Computed values

crystal & space group & theory & formation energy [eV/atom] & experiment \\
\hline
BaCrOsO$_{6}$ & P312 & r²SCAN & -2.02 & - \\
K$_{2}$Pu$_{2}$Cl$_{7}$ & Cmmm & r2SCAN+rVV10 & -2.39 & - \\
HfNi$_{6}$Sn & P4/mmm & r²SCAN & -0.31 & - \\
La$_{3}$CoBi & Cmmm & r2SCAN+rVV10 & -0.52 & - \\
Rb$_{2}$CeErSe$_{4}$ & P2/m & r2SCAN+rVV10 & -2.02 & - \\
NiPd$_{3}$Sb$_{12}$ & R$\bar{3}$ & r2SCAN+rVV10 & -0.20 & - \\
RbUS3 & Pm-3m & r2SCAN+rVV10 & -1.64 & - \\
Ca$_{6}$PdPt$_{2}$ & Immm & r²SCAN & -0.70 & - \\
Rb$_{2}$PaNpO$_{6}$ & P4/mmm & r²SCAN & -3.14 & - \\
Na$_{3}$Sr$_{2}$PaO$_{6}$ & C2/m & r²SCAN & -2.82 & - \\
Nb$_{11}$Mo & Cmmm & r²SCAN & -0.02 & - \\
Mg$_{4}$Pd$_{5}$Pt$_{4}$ & I4/m & r²SCAN & -0.57 & - \\
SrSO$_{4}$ & Pnma & r²SCAN & -2.38 & formation enthalpy -1453.1 kJ/mol (298 K) \\
Rb$_{3}$La$_{2}$NpSe$_{6}$ & C2/m & r2SCAN+rVV10 & -1.99 & - \\
Cs2CuCl4 & Pnma & r2SCAN+rVV10 & -1.72 & - \\
Li$_{2}$Mo$_{3}$S$_{4}$ & P1 & r²SCAN & -1.08 & - \\